Formula & Symmetry & Case & Method & Work function [eV] \\
\hline
disilicon tritelluride & P$\bar{3}$1m & two-dimensional structure, number of layers: 3 & r2SCAN & 4.7 \\
Fe2RhAu & I4/mmm & (100) surface, 5.7 Å film & PBEsol & 4.9 \\
GaRhCaSr & R3m & (11$\bar{2}$0)-oriented surface, 4.3 Å thick & PBEsol & 2.7 \\
W5Mo3 & R32 & (10-10) surface, 8.2 Å film & r2SCAN & 4.4 \\